First-principles data

With optB88-vdW//rev-vdW-DF2, we obtain for the reaction Zn(C2H5)2* → Zn(C2H5)* + C2H5* on Ir(111) precovered with 6.8 Cl per nm² (1.03 nm² cell) (remark: the same calculation in rev-vdW-DF2 missed its lab check on clean surfaces' barriers; an adsorbed state may be short-lived; it may split as it lands; the saddle is mainly another motion than the bond's breaking) a forward activation barrier from the adsorbed reactant of 0.02 eV. With RPBE//rev-vdW-DF2, we obtain for the step HCOOH* → COOH* + H* on hfac-precovered Rh(211) (1.7 hfac/nm²) (1.78 nm² cell, hfac: hexafluoroacetylacetonate) (remark: the layer has a lower arrangement that the search missed; the search may have missed a lower arrangement of the layer; the saddle is mainly another motion than the bond's breaking) a forward activation barrier from the adsorbed reactant of 0.64 eV and a reverse activation energy relative to the separately adsorbed products of 1.26 eV. Calculations on the surface reaction CCCCC* → CCC* + C2* on θ-phase CuAl2(101) (Al/Cu termination) with optB88-vdW//rev-vdW-DF2 (remark: the same calculation in rev-vdW-DF2 missed its lab check; the surface itself rearranges) yield a forward activation barrier from the adsorbed reactant of 1.57 eV. With r2SCAN+rVV10//rev-vdW-DF2, we obtain for the reaction Ni(dmap)2* → Ni(CH3N(CH3)CH2C(CH3)O)(dmap)* + H* on Ni/Si-terminated NiSi(111) (dmap: 1-dimethylamino-2-propoxide) (remark: the same calculation in rev-vdW-DF2 missed its lab check) a forward activation barrier from the adsorbed reactant of 1.96 eV and a saddle-point energy with respect to the gaseous reactant of -3.11 eV. With r2SCAN+rVV10//rev-vdW-DF2, we obtain for AlH2I* → AlH2* + I* on D0₂₃-ZrAl3(110), Al-terminated (remark: the same calculation in rev-vdW-DF2 missed its lab check) a forward activation barrier from the adsorbed reactant of 0.19 eV and a saddle-point energy with respect to the gaseous reactant of -2.36 eV. Calculations on HF* → F* + H* on Co/Si-terminated CoSi2(110) with r2SCAN+rVV10//rev-vdW-DF2 (remark: the same calculation in rev-vdW-DF2 missed its lab check) yield a forward activation barrier from the adsorbed reactant of 0.38 eV and a saddle-point energy with respect to the gaseous reactant of 0.10 eV. With optB88-vdW//rev-vdW-DF2, we obtain for the reaction H2* → 2 H* on Al-terminated Al3Ta(110) precovered with 21.5 H per nm² (slab cell with a surface area of 1.4 nm²) (remark: the same calculation in rev-vdW-DF2 missed its lab check on clean surfaces' barriers; the barrier may be too high, as the path starts above the reactants' lowest state; the layer rearranges into a higher form than its reference, and a lower one may exist; the layer is metastable) a forward activation barrier from the adsorbed reactant of 1.39 eV, a saddle-point energy with respect to the gaseous reactant of 1.28 eV and a coverage-induced shift of the transition-state energy from its clean-surface value, both relative to the gas phase of 0.32 eV. With rev-vdW-DF2, we obtain for the CH3CH2OH* → CH3CH2O* + H* step on ruthenium(0001) carrying 3.1 preadsorbed N,N'-dimethylacetamidinate (Me-amd) ligands per nm² (1.59 nm² cell, Me-amd: N,N'-dimethylacetamidinate) (remark: this method missed its lab check on clean surfaces' barriers) a forward activation barrier from the adsorbed reactant of 0.72 eV and a reverse activation energy relative to the separately adsorbed products of 0.93 eV. With rev-vdW-DF2, we obtain for Al(C2H5)3* → Al(C2H5)2* + C2H5* on the (110) face of NiAl, Al/Ni-terminated, with 2.4 acac nm⁻² preadsorbed (1.64 nm² cell, acac: acetylacetonate) (remark: this method missed its lab check on clean surfaces' barriers) a forward activation barrier from the adsorbed reactant of 0.93 eV and a saddle-point energy with respect to the gaseous reactant of 0.23 eV. Calculations on the reaction Al(N(CH3)2)3* → Al(N(CH3)2)2* + N(CH3)2* on Al/Sc-terminated Al3Sc(111) precovered with 2.5 (Cp) per nm² (slab cell with a surface area of 2.03 nm²) with RPBE//rev-vdW-DF2 (remark: the surface itself rearranges; the reactant is unbound in this method, so this means little) yield a forward activation barrier from the adsorbed reactant of 0.64 eV. With RPBE//rev-vdW-DF2, we obtain for the reaction SiH3Cl* → SiH3* + Cl* on Si-terminated IrSi(011) (axes b < a < c) precovered with 4.4 PF3 per nm² (slab cell with a surface area of 1.57 nm²) (remark: only an estimate, as no saddle converged; the reactant is unbound in this method, so this means little) a forward activation barrier from the adsorbed reactant of 1.47 eV. Calculations on the reaction MoH2Cp2* → MoHCp2* + H* on Mo(111) with optB88-vdW//rev-vdW-DF2 (remark: the same calculation in rev-vdW-DF2 missed its lab check; an adsorbate's ring lies on the surface, and has nearly left its metal; it probably has a faster way to split) yield a forward activation barrier from the adsorbed reactant of 0.02 eV. Calculations on *SiCl2I → *SiCl2 + *I on the Si/Ti-terminated Ti5Si3(0001) facet with RPBE//rev-vdW-DF2 (remark: the program warned about an electronic state) yield a forward activation barrier from the adsorbed reactant of 0.65 eV. Calculations on the reaction Ni(CH2CHCH2)2* → Ni(CH2CHCH2)(CH2CHCH)* + H* on Ni-terminated δ-Ni2Si(100) (axes b < a < c) precovered with 7.6 H per nm² (1.05 nm² cell) with r2SCAN+rVV10//rev-vdW-DF2 (remark: the same calculation in rev-vdW-DF2 missed its lab check on clean surfaces' barriers; the layer rearranges into a higher form than its reference, and a lower one may exist) yield a forward activation barrier from the adsorbed reactant of 0.78 eV and a saddle-point energy with respect to the gaseous reactant of -1.82 eV. With optB88-vdW//rev-vdW-DF2, we obtain for CHNH(ads) → CH(ads) + NH(ads) on mixed-terminated (Al/Ru) RuAl(110) (remark: the same calculation in rev-vdW-DF2 missed its lab check) a forward activation barrier from the adsorbed reactant of 0.82 eV. With rev-vdW-DF2, we obtain for SiH3SiH2* dissociation to SiH3* and SiH2* on the Si-terminated Mo3Si(110) surface at a precoverage of 5.9 O nm⁻² (slab cell with a surface area of 1.35 nm²) (remark: this method missed its lab check on clean surfaces' barriers; the layer rearranges into a higher form than its reference, and a lower one may exist; an adsorbate has partly split) a forward activation barrier from the adsorbed reactant of 0.39 eV. With r2SCAN+rVV10//rev-vdW-DF2, we obtain for the reaction Al(CH3CH(CH2)CH3)I2* → AlI2* + CH3CH(CH2)CH3* on Al/Cu-terminated η2-CuAl(001) (axes b < c < a) (remark: the same calculation in rev-vdW-DF2 missed its lab check) a forward activation barrier from the adsorbed reactant of 0.63 eV and a saddle-point energy with respect to the gaseous reactant of -1.94 eV. Calculations on the reaction CH2OH* → HCHO* + H* on N-terminated ε-TaN(10-11) with optB88-vdW//rev-vdW-DF2 (remark: the same calculation in rev-vdW-DF2 missed its lab check) yield a forward activation barrier from the adsorbed reactant of 0.40 eV. Calculations on the reaction Hf(NH)Br3* → Hf(HBr)NBr2* on Hf/N-terminated HfN(100) with RPBE//rev-vdW-DF2 (remark: the top lies below the separated reactants or products) yield a forward activation barrier from the adsorbed reactant of 2.96 eV. Calculations on decomposition of adsorbed Si(CH3)3(OH) to adsorbed Si(CH3)2(OH) and adsorbed CH3 on the W(110) surface with optB88-vdW//rev-vdW-DF2 (remark: the same calculation in rev-vdW-DF2 missed its lab check) yield a forward activation barrier from the adsorbed reactant of 0.93 eV and a saddle-point energy with respect to the gaseous reactant of -0.20 eV. Calculations on the reaction Ti(C6H6)2* → Ti(cyclo[CCHCHCHCHCH])(C6H6)* + H* on Si-terminated C54-TiSi2(111) precovered with 5.5 I per nm² (slab cell with a surface area of 1.82 nm²) with optB88-vdW//rev-vdW-DF2 (remark: the same calculation in rev-vdW-DF2 missed its lab check on clean surfaces' barriers; the barrier may be too low, as DFT didn't follow the whole path) yield a forward activation barrier from the adsorbed reactant of 0.93 eV. Calculations on the reaction Ti(N(CH3)2)2Cl2* → Ti(N(CH3)2)2Cl* + Cl* on Al-terminated Al3Ti(110) precovered with 5.0 C2H5 per nm² (slab cell with a surface area of 1.4 nm²) with rev-vdW-DF2 (remark: this method missed its lab check on clean surfaces' barriers; only an estimate, as no saddle converged) yield a forward activation barrier from the adsorbed reactant of 0.94 eV and a saddle-point energy with respect to the gaseous reactant of 0.42 eV. With rev-vdW-DF2, we obtain for the SiH3CH3* → SiH2CH3* + H* step on Si-terminated NiSi2(111) at a PF3 precoverage of 1.7 nm⁻² (slab cell with a surface area of 1.15 nm²) (remark: this method missed its lab check on clean surfaces' barriers) a forward activation barrier from the adsorbed reactant of 0.81 eV, a saddle-point energy with respect to the gaseous reactant of 0.48 eV and a coverage-induced shift of the transition-state energy from its clean-surface value, both relative to the gas phase of 0.03 eV. Calculations on CH2C(CH)CH2(a) → CH2CCH(a) + CH2(a) at the Al-terminated Ni2Al3(10-11) surface with r2SCAN+rVV10//rev-vdW-DF2 (remark: the same calculation in rev-vdW-DF2 missed its lab check) yield a forward activation barrier from the adsorbed reactant of 1.72 eV.